Computed values

| Crystal | Symmetry | Case | Functional | Result |
|---|---|---|---|---|
| rhombohedral ScAlO₃ (112̄0) surface | R3c | 5.1 Å thick layer | PBEsol | IP 6.5 eV |
| Li2GaAlO4 | C2/m | (010) surface, 4.3 Å film | PBEsol | calculated electronic band gap 2.1 eV |